First-principles data

compound & symmetry & system & method & remark & result \\
\hline
CoTe5 & P2/m & - & BEEF-vdW & doubtful & volume 30.6 Å3/atom \\
AuSn$_2$Sb & R$\bar{3}$m & +2% biaxial strain parallel to (0001) & LAK & - & volume 28.7 Å3/atom \\
Rb4HClBr2 & P2/m & -3% uniaxial strain along [001] & PBEsol & - & computed E$_g$ (direct) 3.696 eV \\
LuScV$_2$O$_8$ & I$\bar{4}$ & - & r2SCAN+D3(BJ)-ATM & - & volume 10.8 Å3/atom \\